r2SCAN ΔSCF on r2SCAN+rVV10 geometries gives an N atom (bonded to 2 H and C, and to Hf of the surface; donating an H bond to O) of intact adsorbed aniline on hydroxylated m-HfO2(-111) slab with 2.3 singly coordinated and 2.3 bridge-bonded OH groups per nm² of surface (at a coverage of 0.76/nm²) (remark: its lab check passed, but had no case like this) a N 1s binding energy (referenced to the vacuum level of the adsorbate-free surface, calibrated to one measured line) of 404.83 eV.
HSE06 ΔSCF on r2SCAN+rVV10 geometries gives an N atom (bonded to 2 C and Mo, and to Si of the surface) of intact adsorbed Mo(NMe2)4 on a-Si3N4 surface at coverages of 4.3 nm⁻² for NH2 and 4.3 nm⁻² for NH (at a coverage of 0.86/nm²) (remark: its lab check passed, but had no case like this; one small patch, and a learned potential made the glass; the surface is metastable, as it has a lower form; partly dissociated, with a bond stretched by over 18%; a bond of the surface opens) a N 1s binding energy (referenced to the vacuum level of the adsorbate-free surface, calibrated to one measured line) of 403.64 eV and a N 1s chemical shift referenced to the substrate's own N 1s line of 2.56 eV.
r2SCAN ΔSCF on r2SCAN+rVV10 geometries gives an N atom (in a molecule with no bond to the surface; bonded to 2 C and Zr; accepting an H bond from O; one of 4 alike) of intact adsorbed Zr(NEtMe)4 on amorphous SiO2 surface with OH at an areal density of 4.1 nm⁻² (at a coverage of 0.69/nm²) (remark: its lab check passed, but had no case like this; one small patch, and a learned potential made the glass; the surface is metastable, as it has a lower form; at best metastable, as a reacted form is lower) a N 1s binding energy (referenced to the vacuum level of the adsorbate-free surface, calibrated to one measured line) of 403.38 eV.